Simulation summary

With r²SCAN, we obtain for Sc₆Cu₂In in Immm a bulk modulus of 72 GPa.
With GGA-PBEsol, we obtain for ScSnO in P4/nmm a bulk modulus of 86 GPa.
With r²SCAN, we obtain for Y2Ir in Pnma a bulk modulus of 75 GPa.
With r²SCAN, we obtain for TiMoTc₂ in Fm3̄m a bulk modulus of 262 GPa.
With r²SCAN, we obtain for Cu5Au6In in P2/m a bulk modulus of 146 GPa.
Calculations on BiMgO₃ in P2₁/c with r²SCAN yield a bulk modulus of 140 GPa.
Calculations on Sc₅SeS₄ in R3̄m with r²SCAN yield a bulk modulus of 102 GPa.
Calculations on CsNd₂CuSe₄ in Cmcm with r²SCAN yield a bulk modulus of 46 GPa.
With r²SCAN, we obtain for Ba₂LaTaO₆ in C2/m a bulk modulus of 132 GPa.
With r²SCAN+rVV10, we obtain for NaBiO₂ in C2/c a bulk modulus of 54 GPa.
With r²SCAN, we obtain for MgRhSn₄ in I4/mcm a bulk modulus of 70 GPa.
With r²SCAN, we obtain for BaGd₂Si₃O₁₀ in P2₁/m a bulk modulus of 92 GPa.
Calculations on CuPt₂Se₄ in Fd3̄m with r²SCAN+rVV10 yield a bulk modulus of 97 GPa.
With r²SCAN+rVV10, we obtain for Mg₄ZnSe₅ in P2₁ a bulk modulus of 54 GPa.
With GGA-PBEsol, we obtain for LiLa8Hf15Ir16 in P-4m2 a bulk modulus of 134 GPa.
Calculations on BaSr₂PbF₈ in R3̄m with r²SCAN yield a bulk modulus of 70 GPa.
Calculations on Zr₃SiO₈ in I4̄2m with r²SCAN+rVV10 yield a bulk modulus of 233 GPa.
Calculations on ZnCo₁₅(CO₃)₁₆ in R3̄ with r²SCAN+U yield a bulk modulus of 134 GPa.
Calculations on Pd₅Au₇ in C2/m with r²SCAN yield a bulk modulus of 166 GPa.
Calculations on Ga₄GeSb₂Te in I4̄ with r²SCAN yield a bulk modulus of 53 GPa.
With r²SCAN, we obtain for In₂TeSe in P6̄m2 a bulk modulus of 17 GPa.
Calculations on Sc₅S₆ in C2/m with r²SCAN+rVV10 yield a bulk modulus of 89 GPa.
Calculations on Zr₃TiAs₄ in Pm3̄m with r²SCAN yield a bulk modulus of 119 GPa.
With r²SCAN+rVV10, we obtain for Ba₄TiP₄ in P4̄3n a bulk modulus of 45 GPa.
Calculations on Y5PdSe4 in C2/m with r²SCAN yield a bulk modulus of 74 GPa.
With r²SCAN, we obtain for Sn₂Ge₂O₇ in P1̄ a bulk modulus of 84 GPa.
With r²SCAN, we obtain for Cd₁₅Be₈PdO₂₄ in P1 a bulk modulus of 136 GPa.
Calculations on Cu₂HgSiSe₃S in Pmn2₁ with r²SCAN yield a bulk modulus of 68 GPa.
With r²SCAN+rVV10, we obtain for TaIn31Sn16S16 in P1 a bulk modulus of 43 GPa.
Calculations on Ag4TeSe2 in P1 with r²SCAN+rVV10 yield a bulk modulus of 51 GPa.
With r²SCAN, we obtain for MnGa2 in P4/mmm a bulk modulus of 84 GPa.
With r²SCAN+rVV10, we obtain for Ca(OH)Cl in P63mc a bulk modulus of 49 GPa.